Computed values

crystal  system  theory  remark  quadrupole coupling C_Q of ¹⁷O [MHz]
reduced-density amorphous InGaZnO4 (ρ = 5.53 g cm⁻³)  O atom (bonded to 1 In, 1 Ga and 1 Zn; 2.91 Å from the defect) at interstitial H (charge -1; as H on metal; nearest metals Zn at 1.6 Å, Zn at 1.7 Å, Zn at 2.9 Å, Zn at 3.1 Å and In at 3.3 Å)  LAK on r2SCAN geometries  such values missed their lab check; a learned potential made the glass; usually not the lowest form at this charge  3.81